cubic Nb₃Ti (No. 225) was studied in LDA, where its average DOS within approximately ±0.4 eV of the Fermi level equals 1.667 states/eV per atom.
Within PBEsol, trigonal AlTa₂Zr₃C₂ (No. 156) is found to have an average DOS within approximately ±0.4 eV of the Fermi level of 0.633 states/eV per atom.
A substitutional vanadium atom in tetragonal Al (aluminum) (No. 139) (sublattice concentration 1/36) was studied in HISS, where its average DOS within approximately ±0.4 eV of the Fermi level equals 0.335 states/eV per atom.
Within r²SCAN, Hg substituting for In in Ni2AuIn2 (P4/mbm) (1 in 12) is found to have an average DOS within approximately ±0.4 eV of the Fermi level of 0.517 states/eV per atom.
Within HISS, Nb substituting for Ti (site 3 of 4) in Ti4ZnGa11 (P4mm) (12.5% Nb) is found to have an average DOS within approximately ±0.4 eV of the Fermi level of 0.214 states/eV per atom.
Within r²SCAN, tetragonal Mo₂LaSi₂C (No. 123) is found to have an average DOS within approximately ±0.4 eV of the Fermi level of 0.469 states/eV per atom.
Cd substituting for Ga in tetragonal GaRh₂CaGe (No. 107) (sublattice concentration 1/5) was studied in PBEsol, where its average DOS within approximately ±0.4 eV of the Fermi level equals 0.419 states/eV per atom.
Within HSE06, a neutral La interstitial in rhombohedral Y₄La (No. 166) (35-atom host supercell) is found to have an average DOS within approximately ±0.4 eV of the Fermi level of 1.219 states/eV per atom.
Within HSE06, Pt substituting for Co in ScNbCo4 (F-43m) (1 in 16) is found to have an average DOS within approximately ±0.4 eV of the Fermi level of 0.749 states/eV per atom.
Within PBEsol, TiNi5As (P4/mmm) is found to have an average DOS within approximately ±0.4 eV of the Fermi level of 0.513 states/eV per atom.
hexagonal ZrHfCS (No. 186) was studied in PBEsol, where its average DOS within approximately ±0.4 eV of the Fermi level equals 0.210 states/eV per atom.
monoclinic ordered Ba₀.₅Sr₀.₅Sn₀.₅Ge₀.₅ (No. 5) was studied in TM, where its average DOS within approximately ±0.4 eV of the Fermi level equals 0.449 states/eV per atom.